Computed values

Calculations on W(CH3)6 adsorbed on Si-terminated tetragonal WSi2(112) precovered with 14.5 Si per nm² (1.24 nm² cell) with rev-vdW-DF2 (remark: an adsorbed state may be short-lived; the search may have missed a lower arrangement of the layer) yield a d(W_ads–Si_surf), shortest of 2.73 angstrom and a length of the longest W-C bond within the adsorbed species of 2.26 angstrom.